DFT results

optB88-vdW predicts that trigonal Mo2SSe3 (P-3m1) has a calculated bandgap of 0.56 eV.

MS2 gives triclinic Sb2Sn2Te5 (P-1) (P-1 ordered phase, 39% dissimilar pairs) a calculated bandgap of 0.00 eV.